First-principles data

DFT (r2SCAN) run on Co2SiPN4 (space group I-4) finished: atomic volume = 9.8 Å^3/atom
DFT (r2SCAN) run on ZnI₂ (zinc iodide) (space group I-42d, No. 122) finished: ρ = 4.56 g cm⁻³, cohesive energy of the solid = 2.03 eV per atom [experiment: ZnI2 (I41/acd): density 4.66 g/cm³ (288 to 298 K), cohesive energy 1.83 eV per atom]
DFT (r2SCAN) run on Cu1 Fe2 Sb2 Ti2 (space group R3m, No. 160) finished: atomic volume = 15.8 Å^3/atom
DFT (r2SCAN) run on Ba1 Ir1 La1 Li1 O6 (space group F-43m, No. 216) (remark: the crystal is unstable) finished: energy cost of O₂ loss = 1.04 eV per molecule